## Al2BP2As (I-4m2, #119)
DFT (r2SCAN) results
directional harmonic mean hole mass ⟨1/m_h*⟩⁻¹: 0.303 mₑ

## Zr3Cu (P4/mmm)
DFT-PBEsol results
average DOS within approximately ±0.2 eV of the Fermi level: 0.841 states/eV per atom
unscreened plasma energy averaged over polarisation directions: 3.759 eV
unscreened plasma energy in the basal plane: 3.962 eV
unscreened plasma frequency along c: 3.316 eV
direction-averaged resistivity scaling figure of merit (ρ_0λ): 14.39 10⁻¹⁶ Ω m²
resistivity–mean free path product in the basal plane: 12.79 10⁻¹⁶ Ω m²

## Nb2FeMn (Fm-3m, #225)
RPA@PBEsol results
remark: doubtful: it includes the strain energy of another functional's geometry
formation energy per atom: -0.06 eV per atom

## K4Na2PAs (P-6m2), on the lattice of K4Na2PSb
DFT-PBEsol results
remark: without LO-TO splitting
ω_max(Γ): 151 cm^-1

## YTiNbIr2 (I-4m2, #119)
PET-OMat-S (machine-learned potential) results
elastic tensor component C44: 36.98 GPa
Poisson's ratio from the Hill-averaged bulk and shear moduli: 0.373
longitudinal acoustic velocity (polycrystalline average): 4.535 km s⁻¹
S-wave velocity of the polycrystalline material: 2.041 km s⁻¹
elastic-constant Debye temperature T_D: 252.1 K

## LiInS2 (lithium indium disulfide) (Pmn2_1, #31)
rev-vdW-DF2 results
effective mass of electrons: 0.25 mₑ

## Sc2RuIr (P4/mmm)
DFT (LDA) results
remark: without LO-TO splitting
ω_max(Γ): 341 cm^-1

## In2AlP2As (P3m1), +1% biaxial strain in the (0001) plane
hybrid DFT (HSE06) results
computed smallest valence-to-conduction band gap at the same k-point: 1.714 eV

## Ta5V (P-3m1, #164)
DFT-PBEsol results
atomic volume: 17.0 A^3/atom

## Al2Te2ClI (P1)
DFT (LDA) results
computed VBM–CBM gap: 1.55 eV

## Ba3SrPb2S8 (C2, #5)
WC results
remark: doubtful: it includes the strain energy of another functional's geometry
formation energy per atom: -1.29 eV per atom

## Ta3ZrW2 (P4/mmm)
hybrid DFT (HSE06) results
remark: without LO-TO splitting
ω_max(Γ): 197 cm^-1

## ZrTiSb2O (C2/m, #12)
DFT (r2SCAN) results
remark: without LO-TO splitting
ω_max(Γ): 689 cm^-1

## CsRbH2S2 (Pm, #6)
EV93 results
relative permittivity ε_r (electronic contribution, averaged over directions): 2.594
directionally averaged long-wavelength refractive index: 1.611

## K3Na6As2P (Immm, #71)
hybrid DFT (HSE06) results
atomic volume: 24.4 A^3/atom

## SrCaTi2N4 (P4mm)
r²SCAN+D3(BJ)-ATM results
remark: doubtful
static dielectric constant ε_0: 28.1